DFT results

1. GaNi4Ge(001) slab in Pmc21, spin polarisation off: r²SCAN+rVV10 surface energy 2.10 J/m²
2. Co3FeMn4(013) slab in Immm: DFT (r2SCAN) surface energy 2.25 J/m²
3. LaGaBi2 in P6/mmm, (20-21) surface: r²SCAN+rVV10 surface energy 0.84 J/m²
4. Ta2Hf3Ge3(10-12) slab in P63/mcm: r²SCAN+rVV10 surface energy 2.45 J/m²
5. TiLaGe3(30-31) slab in P63/mmc: DFT (r2SCAN) surface energy 1.26 J/m²
6. MgEr2Si2(310) slab in P4/mbm: DFT (r2SCAN) surface energy 1.46 J/m²
7. NpAuN(103) slab in P4/nmm: DFT (r2SCAN) surface energy 0.96 J/m²
8. ZnHf2N(010) slab in Cmcm: DFT (r2SCAN) surface energy 1.66 J/m²